[r2SCAN] Ca9O2F14 in P-3, at 300 K: ω at 50% κ_ph accumulation (100 nm grains) = 71 cm⁻¹, ω at 90% κ_ph accumulation (100 nm grains) = 205 cm⁻¹
[r2SCAN] K₂Sm₂IrO₇ in R3̄c, #167, at 600 kelvin: ω at 50% κ_ph accumulation (100 nm grains) = 50 cm⁻¹, ω at 90% κ_ph accumulation (100 nm grains) = 148 cm⁻¹
[r²SCAN+rVV10] GeAsSe in C2/m, #12, at 600 kelvin: ω at 50% κ_ph accumulation (100 nm grains) = 59 cm⁻¹, ω at 90% κ_ph accumulation (100 nm grains) = 117 cm⁻¹
[r²SCAN+rVV10] TlHoS₂ in R3̄m, #166, at 300 kelvin: ω at 50% κ_ph accumulation (100 nm grains) = 82 cm⁻¹, ω at 90% κ_ph accumulation (100 nm grains) = 193 cm⁻¹